DFT results

Crystal; Symmetry; Functional; Cell volume per atom [Å³ per atom]
orthorhombic PdNb4; No. 69; r²SCAN+rVV10; 17.1
tetragonal K7Cs2O3I3; No. 123; r²SCAN; 32.5